PET-OMat-S+D3(BJ) (machine-learned potential) predicts that an ordered AlP₀.₅As₀.₅(112̄0) slab [R3m] (5.9 Å film) has a surface formation energy of 1.07 J/m2. PET-OMat-S (machine-learned potential) predicts that a MoPt₂(001) slab [Immm] (12.4 Å film) has a surface formation energy of 2.11 J/m2.